Computed values

| crystal | symmetry | theory | formation enthalpy [eV atom⁻¹] |
|---|---|---|---|
| Fe3Co2Mn7 | P-4m2 | MACE-MPA-0 (machine-learned potential) | 0.00 |